| formula | system | theory | remark | apparent reaction barrier measured from the isolated neutral site and gaseous HF [eV] |
|---|---|---|---|---|
| unbroken Al-O bond near the interface between amorphous Al<sub>2</sub>O<sub>3</sub> and a single WSe<sub>2</sub> layer | 1.8 Å into the amorphous Al2O3 from interface 1, total charge 0, reaction: among the atoms of Al-O + HF, a step that breaks Al-O and O-H and forms Al-F and O-H | HISS | one path at one site in one model; a more direct path may be much lower; an end point may not be fully relaxed; may include a change elsewhere in the stack; not checked against measurements | -0.55 |